When hexagonal CoO (transition: Néel) is calculated with r2SCAN+U fit to orders, the paramagnetic Curie temperature θp by total-energy mapping of magnetic orders is -343 K. Experimentally, CoO (MgO type, Fm-3m) has a Curie-Weiss temperature of -330 K.